Calculated properties

Ni at the coincidence interface of Cu(001) with TiN(001), substituting for Cu 0.9 Å from the interface plane, one solute atom per 0.83 nm², matched at 13:9 surface cells, rotated by 33.7°, TiN strained by 1.5% and 1.5% by DFT (r2SCAN) (remark: not checked against measurements; an idealized interface, with no sites tried inside the TiN) => dopant or impurity segregation energy, bulk Cu substitutional site as zero (negative if trapped) -0.31 eV
dissociation of adsorbed CH₃OH into adsorbed CH₂OH and H on the Ir(211) surface precovered with 1.6 MeCp ligands per nm², surface cell area 1.82 nm² by harmonic transition-state theory on optB88-vdW//rev-vdW-DF2 (remark: the same calculation in rev-vdW-DF2 missed its lab check on clean surfaces' barriers) => log10 of the forward rate coefficient in s⁻¹ at 200 °C 6.3, log10 of the forward rate coefficient in s⁻¹ at 300 °C 7.3, log10 of the forward rate coefficient in s⁻¹ at 400 °C 8.1, log10 of the backward rate constant in site⁻¹ s⁻¹ at 300 °C and unit coverages 2.0
sinoite (Si₂N₂O), Mn-for-Si substitution (MnSi), spin magnetic moments of 2 and 3 μB in charge states +1 and 0, respectively by DFT (r2SCAN) (remark: from an extrapolated curve; such barriers missed their lab check, and real ones can be far lower) => ΔEb for hole capture, q = 0 (classical, from potential energy curves along the configuration coordinate) 0.00 eV
bare (0001)-oriented Ru, band of the antisymmetric Ru-C stretch of CH bonded to two C and Ru (mixed with the skeletal bend at CH bonded to two C and Ru; 2 modes per cell) at the reacting site after the step RuCp2 → C10H9Ru* + H* (RuCp2 dissociates at a C-H bond of a ring), cell area 1.0 nm² by rev-vdW-DF2 (remark: such values missed their lab check in r2SCAN+rVV10; the product may have lower forms) => mean harmonic wavenumber weighted by IR intensity 400 cm⁻¹
indium vacancy (V_In) close to the interface of arsenic-terminated In₀.₅Ga₀.₅As(001) with Al₂O₃, In₀.₅Ga₀.₅As side of interface 2, 8.4 Å in, lower (001) face of In₀.₅Ga₀.₅As with As termination against Al₂O₃, 4 As first neighbours by hybrid DFT (HSE06) (remark: one site in one model; a broken-symmetry spin state) => net spin magnetic moment in charge state -1 0.00 μ_B, shortest As–As internuclear distance across the vacancy with defect charge q = -1 3.35 Å, Hirshfeld spin moment of the As atom carrying the most spin, charge state -1 0.51 μ_B
solid Fe2(C2H4OSe2)(CO)6 (C2H4OSe2 has SMILES [Se-]COC[Se-]), molecular crystal, space group P21, 2 formula units per primitive cell, an ordered model of a disordered crystal by rev-vdW-DF2 => average Fe–C bond length 1.765 Å, average Fe–Se bond length 2.383 Å, mean bridged Fe-Fe distance 2.563 Å, nearest O–H distance between neighboring molecules 2.47 Å, nearest O–C distance between neighboring molecules 3.16 Å, nearest Se–H distance between neighboring molecules 3.01 Å
reaction Al(CH₃)₃* → Al(CH₃)₂* + CH₃* on Al/Ni-terminated NiAl(110) precovered with 3.7 (Cp) per nm², surface cell area 1.64 nm² by rev-vdW-DF2 (remark: this method puts whole depositions too far uphill; it may split as it lands; an adsorbed state may be short-lived) => reaction energy for separately adsorbed reactants and products 0.32 eV
4H-SiC in P63mc, C on Si's site next to Ti on Si's site, 4H polytype, charge 0, on the Si site with 4 C at 1.88 to 1.89 Å, atom: Ti with 4 C at 1.99 to 2.04 Å, part of the defect by DFT (r2SCAN) => ground-state q_Bader(Ti) 1.76 e
otherwise pristine InAs(001)-(2×4)β2, reaction PH3(g) + CH3* → PH2* + CH4(g) (exchange with a surface group; the molecule's H atom bonds to the surface group's C atom, and the rest of the molecule stays on the surface) at a surface In atom at the trench's edge, neighbouring As atom carrying H, lateral cell area 2.96 nm² by transition-state theory on HSE06-D3(BJ)//r2SCAN+rVV10 (remark: not checked against measurements) => log10 of the number of barrier crossings per second per free site from the gas at 1 Torr, 400 °C -1.1, log10 of the number of barrier crossings per second per free site from the gas at 1 Torr, 550 °C -0.5, log10 of the number of barrier crossings per second per free site from the gas at 1 Torr, 700 °C -0.1, log10(k/s⁻¹) from the adsorbed state at 400 °C 3.5, log10(k/s⁻¹) from the adsorbed state at 550 °C 5.1, log10(k/s⁻¹) from the adsorbed state at 700 °C 6.2
aqueous cleavage of the Si-Si bond of SiF-Si at a corner of a ten-atom cage cut from silicon and capped with H, as on a (111) face (a cluster model of silicon) by water (helped by H3PO4), 3 added explicit waters, c(etchant) = 1 mol/L, associative path instead of the lowest path located by LC-ωPBE-D3(BJ)/SMD//B3LYP-D4 (remark: this method missed its lab check; rough, as a constrained structure stands in for a saddle) => Gibbs free energy of activation ΔG‡ at 25 °C for the greatest climb from the reactants or any previously reached minimum 126.8 kJ mol⁻¹
a Si vacancy near the interface of HfO2 on Si(001), 1.6 Å into the Si from interface 2, the lower (001) face of Si against HfO2, at a site bonded to 4 Si by HISS (remark: one site in one model; shallow levels aren't counted; the defect moves or rebonds away from this site; includes a wider rearrangement of the stack; a charge may be bound only by the small cell) => ground-state charge state in the p-type limit (EF at the Si VBM) 2 e, most stable charge state for a Fermi level at the Si conduction-band edge -2 e
solid Fe(C17H23)2 (C17H23 has SMILES Cc1ccc(C)[c-]2c(C(C)C)cc(C(C)C)c12), P1̄ molecular crystal with 4 formula units in the primitive unit cell by rev-vdW-DF2 => mass per unit volume 1.242 g/cm³
reaction Al(dmap)Cl* → Al(dmap)* + Cl* on Al-terminated Ni2Al3(10-11), dmap: 1-dimethylamino-2-propoxide by rev-vdW-DF2 (remark: an earlier saddle may be higher) => Al–Cl distance in the transition state, breaking bond 3.22 Å, modulus of the imaginary harmonic frequency of the transition structure on a rigid slab 45 cm⁻¹, transition-state net Bader charge of the adsorbate -1.37 e, ZPE correction to Ea,fwd -0.01 eV
monoclinic HfO2 in P21/c, Nb on Hf's site next to a vacancy of O, charge -2, spin 1/2, on the O site with 4 Hf at a mean 2.20 Å, about C1 symmetry, nucleus: Hf with 6 O at 2.10 to 2.22 Å, 3.09 Å from the atom with the most spin by PBEsol on HSE06 geometries => net spin within the atom's Voronoi cell 0.035 electrons
hydroxyl-covered (0001) face of alpha-Al₂O₃ with 15.3 bridged OH groups/nm², band of the bend of OH bonded to two Al (one mode per cell) at the reacting site after the step O-MoCl4* + H2O → O-MoCl3(OH)* + HCl (earlier: MoCl5 binds at O-H and loses Cl as HCl), cell area 1.4 nm² by r2SCAN+rVV10 (remark: the product may have lower forms) => share of the assigned vibration in the band 76 %
bare monoclinic ZrO2(-111), surface Zr atom (bonded to 6 O and H, and to C of the adsorbate; 1.5 Å below the adsorbate-free surface's top heavy atom) beside intact adsorbed Zr(NEtMe)4, coverage 0.75 per nm² by r2SCAN on r2SCAN+rVV10 geometries (remark: less sure, as electrons probably drifted into a level that the hole pulls down) => QTAIM charge of Zr in the presence of the core hole, including the hole's charge 2.63 e
Ta–O bond-breaking reaction in the etching of Ta₂O₅ by aqueous HF₂⁻ with NH₄⁺, modeled by the TaO(OH)₂-OTaO(OH)₂ cluster, explicit solvation by 3 extra waters, 1 molar etchant in preassociated form, bond from metal to entering group formed first by ωB97M-V/SMD//B3LYP-D4 (remark: this method missed its lab check; in ωB97M-V/SMD it lies below a neighboring minimum, so is no barrier from that side; includes the metal's uptake of water; the metal may hold too few waters; forms with a further bridge, which can be much lower, were left out) => ΔG at 25 °C from the separated reactants to the first transition state (Ta–F bond formation with hydrogen transfer) -69.1 kJ mol⁻¹
HCHO* → HCO* + H* on Mo(110) precovered with 3.6 PF₃/nm², surface cell area 1.12 nm² by rev-vdW-DF2 (remark: this method missed its lab check on clean surfaces' barriers) => reaction barrier measured from the adsorbed reactant 0.41 eV, reverse barrier height, Eb,rev, from products at infinite separation on the surface 0.82 eV, transition-state energy relative to that on the clean surface, both referenced to the gas phase -0.06 eV
amorphous In-Ga-Zn oxide (In:Ga:Zn = 1:3:6), Zn atom (bonded to 4 O at 1.92 to 2.04 Å), defect-free, quenched sample 5 by DFT (r2SCAN) (remark: such values missed their lab check; a learned potential made the glass) => C_Q (e²qQ/h) of ⁶⁷Zn 21.6 MHz, quadrupole asymmetry parameter η 0.56
one carbon atom introduced into the amorphous Ti₃₅Al₁₅N₅₀ structure, mean of the model structures by r2SCAN on a learned potential's geometries (remark: a learned potential made the glass; too high, as those sites weren't relaxed in DFT) => median energy of metastable sites above the most stable site 3.43 eV
AlN in F4̄3m, no. 216, Sb_Al at the (111) intrinsic stacking fault, defect charge of 0 by r2SCAN (VASP) (remark: not checked against measurements) => E_seg at the site nearest the fault plane, negative for binding 0.442 eV, segregation energy at the lowest-energy site near the fault (negative = bound) 0.018 eV, change in the fault energy per 1% of sites (of the Al sites, estimated for a dilute random solution) 11.7 mJ/m²
ordered In₀.₂₅Al₀.₇₅As in P4̄3m, no. 215, Nb-for-Al substitution (NbAl), atomically ordered alloy by hybrid DFT (HSE06) => zero-phonon line (ZPL) for electron capture at q = +1 1.43 eV, relaxation energy for electron capture in charge state +1 0.15 eV, average phonon energy ⟨ħω⟩ for electron trapping at a defect of charge +1 29 meV, lower bound on the Huang–Rhys factor S for electron capture in charge state +1 5.2, classical ΔEb for nonradiative electron capture at charge +1 2.72 eV, luminescence peak if a centre of charge +1 captures an electron radiatively 1.28 eV
reaction Rh(C2H4)2(acac)* → Rh(CH3C(O)CHC(CH2)O)(C2H4)2* + H* on Rh(211) precovered with 1.7 acac per nm², 1.78 nm² cell, acac: acetylacetonate by r2SCAN+rVV10//rev-vdW-DF2 (remark: the same calculation in rev-vdW-DF2 missed its lab check on clean surfaces' barriers; any barrier to entering the layer is left out; the slab's lower magnetic state isn't used) => apparent activation energy relative to the gas-phase reactant -1.31 eV
Si₂CN₄ in Aea2, no. 41, K-for-Si substitution (KSi) by hybrid DFT (HSE06) => zero-phonon line (ZPL) for electron capture at q = -2 3.05 eV, relaxation energy for electron capture in charge state -2 1.09 eV, average phonon energy ⟨ħω⟩ for electron trapping at a defect of charge -2 101 meV, lower bound on the Huang–Rhys factor S for electron capture in charge state -2 10.7, classical ΔEb for nonradiative electron capture at charge -2 0.88 eV, luminescence peak if a centre of charge -2 captures an electron radiatively 1.96 eV